DFT results

r2SCAN gives CsMgAsO4·6H2O (space group F-43m) (remark: has imaginary modes) a high-frequency dielectric constant of 2.30, a refractive index of 1.52, a birefringence magnitude of 0.000, a normal-incidence reflectance below the band gap of 0.042, an optical polarizability of 19.0 Å³ per formula unit and a highest LO frequency of the IR-active modes of 3288 cm^-1.